ZnZr$_3$ (Pm$\bar{3}$n) by DFT-r2SCAN -> real permittivity ε′ at 633 nm -12, ε$_2$ at 633 nm 25
Ir$_3$Ni$_3$Ti$_2$ (Pmmm) by DFT-r2SCAN -> real permittivity ε′ at 633 nm 12, ε$_2$ at 633 nm 46
Cu8Zn2Al (C2/m) by DFT-r2SCAN -> real permittivity ε′ at 633 nm -16, ε$_2$ at 633 nm 2.7
NbPdTi$_2$ (P4/mmm) by DFT-r2SCAN -> real permittivity ε′ at 633 nm -13, ε$_2$ at 633 nm 30